Simulation summary

As<sub>2</sub>Bi<sub>2</sub>S<sub>7</sub>Sn [No. 8]
functional: LDA
remark: doubtful: it includes the strain energy of another functional's geometry
mixing energy relative to SnBi<sub>4</sub>S<sub>7</sub> and SnAs<sub>4</sub>S<sub>7</sub> in the Cm structure: -17.98 meV atom⁻¹

SnBiAs3S7 [Cm]
functional: r2SCAN
remark: doubtful: it includes the strain energy of another functional's geometry
mixing energy relative to SnBi<sub>4</sub>S<sub>7</sub> and SnAs<sub>4</sub>S<sub>7</sub> in the Cm structure: 14.57 meV atom⁻¹